Simulation summary

At the r²SCAN level, Mg5Ag2In (space group I4/mcm) shows an optical dielectric constant (real part, 633 nm) of -29 and an imaginary part of the dielectric function at 633 nm of 16.

According to r²SCAN, YTa2Fe3 (space group P4/mmm) has an optical dielectric constant (real part, 633 nm) of 3.8 and an imaginary part of the dielectric function at 633 nm of 22.

According to r²SCAN, AuGaAl (space group F-43m) has an optical dielectric constant (real part, 633 nm) of -4.5 and an imaginary part of the dielectric function at 633 nm of 6.3.

According to r²SCAN, CaYSi4 (space group Immm) has an optical dielectric constant (real part, 633 nm) of -14 and an imaginary part of the dielectric function at 633 nm of 14.